{"compound": "rutile-phase TiO2 containing 1 Mg in place of Ti and 1 vacant O site per 8 formula units", "system": "(110) film, biaxial strain ε = -2%, minimum-energy configuration among those sampled, Cm space group, ideal rutile coordinates with a ≤ b", "method": "PBEsol on r2SCAN+rVV10 geometries", "remark": "this method missed its lab check; for one orientation of the dopants", "high-frequency dielectric constant along a": 5.90, "b-axis optical permittivity": 5.90, "electronic (ion-clamped) permittivity along c": 6.68}
{"compound": "Zn at the Σ11 (113)[1-10] symmetric tilt grain boundary in fcc Cu", "system": "substituting for Cu, 1.18 solute atoms per nm²", "method": "PBEsol + Landauer transport", "remark": "the same calculation in r2SCAN missed its lab check on pure metals' clean boundaries; may not be converged", "solute contribution to the specific grain boundary resistance [fΩ m²]": 0.0006, "RA product [fΩ m²]": 0.0657, "mean electron reflection probability [%]": 6.95, "Landauer G/A [×10¹⁵ S/m²]": 1.058}
{"compound": "bare Ru(0001)", "system": "reaction HfCpCl3 → Hf(C5H5)Cl2* + Cl* (HfCpCl3 = trichloro(cyclopentadienyl)hafnium) at a full inhibitor layer of aniline (bound by aniline → C6H6N* + ½ H2; 1.9 per nm²), 1.57 nm² cell", "method": "r2SCAN+rVV10", "remark": "not checked against measurements; the inhibitors move aside, over an unknown barrier", "final-state energy with products adsorbed, relative to reactants at infinite separation [eV]": -1.21}
{"compound": "gas-phase reaction Co(EtCp)2 + H2O → Co(EtCp)(OH) + EtCpH", "method": "ωB97M(2)//PBE0-D3(BJ)", "remark": "not checked against measurements; far from the other functionals; a ground state's spin is unsure", "enthalpy change of the reaction at 298 K [kJ/mol]": 236.1}
{"compound": "a-InGaZnO4", "system": "In atom (bonded to 5 O; 2.79 Å from the defect) at interstitial H (charge +1; as a hydroxyl; nearest metals Ga at 2.3 Å, In at 2.7 Å, In at 2.8 Å, Ga at 2.8 Å and In at 3.0 Å)", "method": "HSE06 on r2SCAN geometries", "remark": "such values missed their lab check, which had only other elements; a learned potential made the glass", "¹¹⁵In quadrupole coupling C_Q (eQV_zz/h) [MHz]": -144}
{"compound": "the aqueous cleavage of the Si-O bond of Si(NH2)(OH)2-OSiH3 (a cluster model of silicon oxynitride) by H3PO4", "system": "3 further explicit waters, etchant at 1 mol/L, associative path", "method": "B3LYP-D4/C-PCM", "remark": "this method missed its lab check; probably overstates the barrier, as another protonated group would leave first", "free energy difference at 25 °C between the two points that fix the ωB97M-V barrier (upper minus lower) [kJ/mol]": 52.9}
{"compound": "neutral H atom interacting with a neutral Hg atom in vacuum", "system": "lowest-lying state found, unrestricted orbitals", "method": "scalar-relativistic r2SCAN", "⟨S**2⟩ at r = 1.3 Å": 0.76, "⟨S**2⟩ at r = 1.4 Å": 0.76, "⟨S**2⟩ at r = 1.5 Å": 0.76, "⟨S**2⟩ at r = 1.6 Å": 0.76}
{"compound": "one Pt atom on free-standing graphene with a divacancy whose 4 rim atoms are replaced by N", "system": "where it lands", "method": "r2SCAN+rVV10", "remark": "this method missed its lab check", "absolute out-of-plane displacement from the sheet mid-plane [angstrom]": 0.01}